Computed values

Heusler Co2HfAl; r2SCAN meta-GGA; crystallographic density D_x: 9.80 g/cm^3; energy relative to competing phases: -79 meV atom⁻¹; cohesive energy: 5.41 eV atom⁻¹; DOS(E_F): 0.23 per eV per atom
Hf2ZrGe3Sb2Te (space group #129); r²SCAN+rVV10; crystallographic density D_x: 9.02 g/cm^3; energy relative to competing phases: 1 meV atom⁻¹; cohesive energy: 5.08 eV atom⁻¹; DOS(E_F): 0.25 per eV per atom